Computed values

r2SCAN predicts that Mg₃Pt₅ (space group Cmmm) has a mean Bader basin volume (Mg) of 5.1 Å³ and a mean Bader basin volume (Pt) of 21.5 Å³.
r2SCAN predicts that Rh₂SiY₂ (space group C2/c) has a mean Bader basin volume (Y) of 15.6 Å³, a mean Bader basin volume (Rh) of 23.6 Å³ and a mean Bader basin volume (Si) of 18.8 Å³.
r2SCAN+rVV10 gives C22H30N2O12 (space group P-1) a mean Bader basin volume (C) of 8.9 Å³, a mean Bader basin volume (H) of 4.4 Å³, a mean Bader basin volume (O) of 17.0 Å³ and a mean Bader basin volume (N) of 8.7 Å³.
r2SCAN gives LaSc₃Se₆ (space group P2₁/m) a mean Bader basin volume (La) of 21.0 Å³, a mean Bader basin volume (Sc) of 11.1 Å³ and a mean Bader basin volume (Se) of 31.4 Å³.
r2SCAN gives B₄Ir₃Rh₂Y₂ (space group Fmmm) a mean Bader basin volume (Y) of 14.3 Å³, a mean Bader basin volume (Rh) of 15.9 Å³, a mean Bader basin volume (Ir) of 19.2 Å³ and a mean Bader basin volume (B) of 8.0 Å³.
r2SCAN+rVV10 predicts that Sr4SBr6 (space group P42/nmc) has a mean Bader basin volume (Sr) of 19.8 Å³, a mean Bader basin volume (S) of 45.4 Å³ and a mean Bader basin volume (Br) of 40.2 Å³.
r2SCAN gives Bi₂Pd₈Sn (space group Immm) a mean Bader basin volume (Pd) of 17.1 Å³, a mean Bader basin volume (Sn) of 15.6 Å³ and a mean Bader basin volume (Bi) of 21.4 Å³.
r2SCAN gives CaMg₂Ru (space group Cmcm) a mean Bader basin volume (Ca) of 15.7 Å³, a mean Bader basin volume (Mg) of 11.4 Å³ and a mean Bader basin volume (Ru) of 50.0 Å³.